Calculated properties

| Compound | Space group | Case | Theory | Remark | Result |
|---|---|---|---|---|---|
| antipolar orthorhombic (Pbca) HfO2 with V on 3.12% of the cation sites and N on 1.56% of the anion sites | - | stress-free, one quasi-random Hf31VO63N cell | HSE06 on r2SCAN+rVV10 geometries | not checked against measurements | energy relative to the polar orthorhombic Pca2_1 phase -7.1 meV per formula unit |
| the gas-phase abstraction NbF5 + CH3 → NbF4 + CH3F | - | - | transition-state theory with Eckart tunneling on PW6B95-D3(BJ)//ωB97X-D3(BJ) | not checked against measurements | log10(k∞/cm³ molecule⁻¹ s⁻¹) at 100 °C -23.7; log10(k∞/cm³ molecule⁻¹ s⁻¹) at 200 °C -21.4; log10(k∞/cm³ molecule⁻¹ s⁻¹) at 300 °C -19.8; log10(k∞/cm³ molecule⁻¹ s⁻¹) at 400 °C -18.7 |
| amorphous Ga2O3 | - | - | DFT (r2SCAN) | a learned potential made the glass | fraction of O with CN = 2 2 %; fraction of O with CN = 3 89 %; fraction of O with CN = 4 9 %; fraction of O with CN = 5 0 % |
| 2H-MoS2 | P63/mmc | Re on Mo's site | r2SCAN+rVV10 with HSE06 band edges | spin-orbit coupling matters here, and is left out; less sure for a partly filled d or f shell | (+1/0) thermodynamic transition level above the valence band edge 1.08 eV; (+1/0) thermodynamic transition level below the conduction band edge 0.40 eV |
| gas-phase dipolar dissociation e⁻ + YCl3(CO) → YCl3⁻ + CO⁺ + e⁻ | - | - | ωB97M-V//ωB97X-D3(BJ) | not checked against measurements | minimum energy thermochemically required for the reaction at 0 K 13.35 eV |
| Ru(0001) slab with an ordered (2×2) overlayer of O adatoms in threefold hcp positions (¼ monolayer) | - | O atom (in C5O5W; bonded to C; one of 3 alike) of reacted W(CO)6 (split into C5O5W (on Ru) and CO (on Ru)), coverage 0.99 per nm² | r2SCAN on r2SCAN+rVV10 geometries | other products may be lower | O Bader charge (ground state) -1.10 e; Bader charge on O in the core-hole state, including the charge of the hole -0.72 e; Bader electrons gained by the adsorbate upon core-hole creation (overestimates the charge transfer) 0.91; range of initial-state O 1s core-level shifts among like atoms (max − min) 0.24 eV |
| gas-phase dissociative ionization e⁻ + Ru(CO)4(thf) → Ru(CO)3(thf)⁺ + CO + 2 e⁻ | - | thf: tetrahydrofuran | r2SCAN-D4//ωB97X-D3(BJ) | not checked against measurements | minimum energy thermochemically required for the reaction at 0 K 8.07 eV |
| Si(110) saturated with one H on every outermost Si atom | - | reaction Si-H* + MoO2Cl2 → Si-MoO2Cl* + HCl (ligand exchange on a hydrogen-ended surface), 1.25 nm² cell | transition-state theory on rev-vdW-DF2//r2SCAN+rVV10 | not checked against measurements | common logarithm of the barrier-crossing frequency per free site, in s⁻¹, from the gas at 1 Torr and 100 °C -18.9; common logarithm of the barrier-crossing frequency per free site, in s⁻¹, from the gas at 1 Torr and 200 °C -14.7; common logarithm of the barrier-crossing frequency per free site, in s⁻¹, from the gas at 1 Torr and 300 °C -11.9; common logarithm of the barrier-crossing frequency per free site, in s⁻¹, from the gas at 1 Torr and 400 °C -10.0; log10 k (s⁻¹) for barrier crossing from the adsorbed state, 100 °C -10.8; log10 k (s⁻¹) for barrier crossing from the adsorbed state, 200 °C -5.9 |
| α-cristobalite SiO2(101) with 4.9 single silanols per nm² | - | etch step (*O)2SnF2 + HF(g) + H2O(g) → (*O)SnF3···*OH + H2O(g) (HF adding across the Sn-O back bond, with H2O as the proton's relay; once the site has reacted with 1 HF; Sn in place of the reacting Si atom; the site also has a dative bond to *OH), 1.63 nm² cell | r2SCAN+rVV10 | - | shift in the out-of-plane dipole per cell relative to the pre-step surface (positive toward vacuum, after reaction and loss of any volatile product) -0.19 e Å |
| ruthenium aluminide | Pm-3m | randomly placed Cl atoms on Ru sites, 11.8 per 100 lattice sites, or 24% of the Ru sites | r2SCAN on PBEsol geometries | the lattice partly rebuilt itself on relaxing | approx. Ru share of PDOS(EF) 91 %; approx. Al share of PDOS(EF) 5 %; approx. Cl share of PDOS(EF) 4 % |
| polar orthorhombic (Pca21) ZrO2 with Gd on 6.25% of the cation sites and Nb on 6.25% of the cation sites | - | stress-free, one quasi-random Zr28Gd2Nb2O64 cell, lowest unconstrained path found for polarization reversal in 32 formula units | DFT (r2SCAN) | not checked against measurements | energy barrier for polarization reversal 23.6 meV per formula unit |
| gaseous GaF2I | - | name: difluoroiodogallium | r2SCAN-D4//ωB97X-D3(BJ) | not checked against measurements; probably a little low, as the bonds to iodine come out too short | vertical first electron affinity 0.76 eV; negative-ion vertical detachment energy 3.13 eV |
| Ti(HCl)(NH2)Cl adsorbed on the N/Ti termination of TiN(100) | - | - | rev-vdW-DF2 | - | minimum bond length from adsorbed-species titanium to surface nitrogen 1.90 Å; minimum Ti-Ti bond length between adsorbate and surface 2.88 Å; minimum bond length from adsorbed-species chlorine to surface titanium 2.66 Å; minimum bond length from adsorbed-species nitrogen to surface titanium 2.19 Å; largest Ti-Cl bond length inside the adsorbate 2.86 Å; Cl–H bond distance in the adsorbate 1.32 Å |
| L12 InPt3 | Pm-3m | r2SCAN structure | r2SCAN + spin-orbit coupling | - | mean Fermi velocity vF 3.94 ×10⁵ m/s |
| tetragonal ZrO2:Y,Nb (P42/nmc, 6.25% Y and 6.25% Nb relative to all cations) | - | clamped to the polar phase's (001) plane at 0% biaxial strain, in its own lowest orientation, one quasi-random Zr28Y2Nb2O64 cell | r2SCAN+rVV10 | not checked against measurements | direction-averaged optical permittivity 5.08 |
| polar orthorhombic (Pca21) HfO2 with Sr on 3.12% of the cation sites and compensating vacancies on 1.56% of the O sites | - | (111) film at 0% biaxial strain, one quasi-random Hf31SrO63 cell | r2SCAN+rVV10 | - | mass density 10.311 g/cm^3; effective polar phonon frequency ω_eff 306 cm-1 |